DFT results

When the reaction CH3OH* → CH2OH* + H* on Ir(111) precovered with 1.9 (MeCp) per nm² (1.61 nm² cell) is calculated with rev-vdW-DF2 (remark: this method missed its lab check on clean surfaces' barriers; it binds differently on the clean surface; the clean surface's cell may differ in width), the change in apparent activation energy relative to the clean surface, both measured from the gas phase is 0.21 eV.

When the reaction CH3CH2OH* → CH3CH2O* + H* on Ru(0001) precovered with 1.9 (MeCp) per nm² (1.59 nm² cell) is calculated with optB88-vdW//rev-vdW-DF2 (remark: the same calculation in rev-vdW-DF2 missed its lab check on clean surfaces' barriers; the clean surface's cell may differ in width), the change in apparent activation energy relative to the clean surface, both measured from the gas phase is -0.14 eV.